With PBEsol, we obtain for CsRbSrTe₂O₈ in R3m, No. 160 an average volume per atom of 18.5 A^3/atom.
With r2SCAN, we obtain for L12 TiPd₃ (+1.5% uniaxial strain parallel to [111]) (remark: doubtful: the average over energy may be far from the value at the Fermi level itself, and can even change the other way) an electronic DOS in a window of about ±0.2 eV centered on the Fermi energy of 0.524 states/eV per atom and an average band velocity magnitude at EF of 2.235 10⁵ m/s.
With r2SCAN, we obtain for In₄S₂Te₃Se in P1, No. 1 ((010) plane strained biaxially by +2%) a frequency of the lowest Γ-point optical mode (negative values denote imaginary frequencies) of 33.70 cm^-1.
Calculations on Mo₂CoPt₅ in Amm2, No. 38 with PBEsol yield a bulk modulus K of 288 GPa.
With MACE-MPA-0 (machine-learned potential), we obtain for Sr₄PbS₅ in I4/m, No. 87 a bulk modulus K of 49 GPa.
Calculations on AlNiCu₄ in P4/mmm, No. 123 with PBEsol+DMFT yield a calculated bandgap of 0.00 eV.
With PET-OMat-S (machine-learned potential), we obtain for Hf₄RuCo in I422, No. 97 a ΔEf of -0.33 eV atom⁻¹.
Calculations on Ba₂HfO₄ in I4/mmm, No. 139 with rev-vdW-DF2 yield an average volume per atom of 16.7 A^3/atom.
With HISS+SOC, we obtain for CdGa₄Bi₄Te in R3m, No. 160 ((11-20) plane strained biaxially by -1.5%) a strain-induced change in total energy of 4.699 meV atom⁻¹ and a ⟨σ∥⟩ (tension positive) of -1.533 GPa.
With r2SCAN+rVV10, we obtain for TaWSe2Te2 in P-6m2 (remark: without LO-TO splitting) a highest-frequency Γ mode without LO–TO splitting of 285 cm^-1.
Calculations on K₂TeBr₄I₂ in I4/mmm, No. 139 with LDA yield a conduction-band effective mass of 0.32 m_e.
Calculations on Ta2NbVN4 in P4mm with r2SCAN+rVV10 (remark: not the ground state; doubtful) yield an average volume per atom of 10.2 A^3/atom.
With r2SCAN, we obtain for In₂S₂Se in I4₁md, No. 109 (remark: doubtful) a hole effective mass (harmonic mean over directions) of 0.904 m_e.
With PET-MAD-S 1.6 (machine-learned potential), we obtain for BeCd₄Se₅ in R3m, No. 160 a c44 of 16.20 GPa, a Poisson's ratio (Voigt–Reuss–Hill average) of 0.354, a speed of sound (longitudinal, polycrystalline) of 3.692 km s⁻¹, a transverse wave speed cT in a polycrystalline solid of 1.756 km s⁻¹ and a Debye temperature from elastic constants of 197.4 K.
Calculations on Ba₃SrMg₂S₆ in Cm, No. 8 with r2SCAN yield an average Mg-site bond length (6 nearest neighbors) of 2.826 Å.
Calculations on CsRbLi2Hg2Se4 in Cmm2 with GW (G0W0 from PBEsol) yield a calculated Eg^dir of 3.276 eV.
With PET-OMat-S (machine-learned potential), we obtain for Sc₃Ir₂Sn₃ in P-62m, No. 189 a bulk modulus K of 101 GPa.
Calculations on MoW₃Se₁₂ in R-3, No. 148 with PBEsol yield a transverse wave speed cT in a polycrystalline solid of 2.821 km s⁻¹ and a Debye temperature from elastic constants of 334.2 K.
Calculations on Cs₂CdS₂ in Ibam, No. 72 ((010) plane strained biaxially by +0.8%) with r2SCAN (remark: without LO-TO splitting) yield a highest-frequency Γ mode without LO–TO splitting of 266 cm^-1.
Calculations on KLiCdTe₂ in I-4m2, No. 119 with PBEsol yield a conduction-band effective mass of 0.15 m_e.
With PBEsol, we obtain for MgTi₂Ir in Fm-3m, No. 225 a c44 of 53.98 GPa, a polarization-averaged intraband plasma energy of 2.969 eV, a bulk resistivity × MFP, directional mean of 14.09 10⁻¹⁶ Ω m², a Poisson's ratio (Voigt–Reuss–Hill average) of 0.373, a speed of sound (longitudinal, polycrystalline) of 5.087 km s⁻¹ and a transverse wave speed cT in a polycrystalline solid of 2.289 km s⁻¹.
Calculations on HfZrAg in I4mm, No. 107 with PET-OMat-S (machine-learned potential) yield a bulk modulus K of 101 GPa.
With HSE06, we obtain for In₂HfBr₆ in C2/m, No. 12 (remark: doubtful) a conduction-band effective mass of 1.38 m_e.
With HISS, we obtain for Co₂Zn₂Si in P-3m1, No. 164 an average volume per atom of 12.5 A^3/atom.